{"formula": "γ′-tetranickel nitride", "xc": "r²SCAN", "E_form [eV/atom]": 0.09}
{"formula": "Mg2Fe2O5", "sg": "Cmcm", "xc": "r2SCAN+U", "E_form [eV/atom]": -2.24}
{"formula": "tetragonal Ca5Sn3", "sg": "I4/mcm, #140", "xc": "r²SCAN", "E_form [eV/atom]": -0.72}
{"formula": "rhombohedral Rb3ZrBBr10", "sg": "R3m, #160", "xc": "r²SCAN", "E_form [eV/atom]": -1.52}
{"formula": "monoclinic AlSi2P5", "sg": "Cm, #8", "xc": "r²SCAN", "E_form [eV/atom]": -0.26}
{"formula": "BiPtSe", "sg": "P213", "xc": "r²SCAN", "E_form [eV/atom]": -0.39}
{"formula": "triclinic Mn2FeO6", "sg": "P1, #1", "xc": "r2SCAN+U", "E_form [eV/atom]": -1.62}
{"formula": "trigonal CuNi2O3", "sg": "P3_121, #152", "xc": "r²SCAN", "E_form [eV/atom]": -1.00}
{"formula": "rhombohedral DySCl", "sg": "R-3m, #166", "xc": "PBE", "E_form [eV/atom]": -2.11}
{"formula": "monoclinic Ga2SeS2", "sg": "Cc, #9", "xc": "HSEsol", "E_form [eV/atom]": -0.76}
{"formula": "trigonal CdInS2Cl", "sg": "P3m1, #156", "case": "nonmagnetic calculation", "xc": "rev-vdW-DF2", "E_form [eV/atom]": -0.78}
{"formula": "ScCoSi2", "sg": "Cmcm", "xc": "r²SCAN", "E_form [eV/atom]": -0.69}